Calculations on cubic PdFr₂H₆ (#225) (external pressure of 4 GPa) with RS-DDH yield a computed smallest valence-to-conduction band gap at the same k-point of 5.276 eV.

With DD-r2SCANH, we obtain for Ce2N2Se (P-3m1) (-2% biaxial strain in the (0001) plane) a computed smallest valence-to-conduction band gap at the same k-point of 1.763 eV.

Calculations on orthorhombic AlGa₃P₂As₂ (#25) with GW (G0W0@HSE06) yield a computed smallest valence-to-conduction band gap at the same k-point of 2.269 eV.

Calculations on hexagonal NaKRbAs (#186) with r2SCAN0 yield a computed smallest valence-to-conduction band gap at the same k-point of 1.508 eV.

With rVV10, we obtain for rhombohedral AlGaSb₂S₆ (#160) a computed smallest valence-to-conduction band gap at the same k-point of 0.647 eV.

With LDA, we obtain for tetragonal Mg₂NaCsSb₂ (#99) a computed smallest valence-to-conduction band gap at the same k-point of 0.768 eV.

Calculations on ScGa2AlN4 (P3m1) (-4.5% biaxial strain in the (0001) plane, other dimensions held) with SCAN yield a computed smallest valence-to-conduction band gap at the same k-point of 3.304 eV.

With DD-r2SCANH, we obtain for trigonal Al₂GaBP₄ (#156) ((0001)-plane biaxial strain: +0.5%) a computed smallest valence-to-conduction band gap at the same k-point of 1.546 eV.

With LDA, we obtain for LaGeN2F (Cmcm) a computed smallest valence-to-conduction band gap at the same k-point of 1.416 eV.

With HSE06, we obtain for monoclinic Sn₄F₄I₃Br (#8) a computed smallest valence-to-conduction band gap at the same k-point of 2.731 eV.

Calculations on monoclinic CdAg₂SiSe₂Te₂ (#5) with LDA yield a computed smallest valence-to-conduction band gap at the same k-point of 0.224 eV.

Calculations on rhombohedral BiK₂CsF₆ (#146) (external pressure of 1.5 GPa) with r2SCAN yield a computed smallest valence-to-conduction band gap at the same k-point of 5.299 eV.